Computed values

Rb3K4AgBr8 [C2/m] | r²SCAN+rVV10 | nearest-neighbour Ag–Br distance: 2.98 angstrom | nearest-neighbour K–Br distance: 3.21 angstrom | nearest-neighbour Rb–Br distance: 3.33 angstrom